Computed values

At the SCAN level, chalcopyrite CuInSe2 in I-42d, No. 122 (shear strain of +0.75% between the [100] and [001] directions) shows a theoretical band gap of 0.00 eV. Experiment gives unstrained CuInSe2 (chalcopyrite, I-42d) a band gap of 0.98 eV.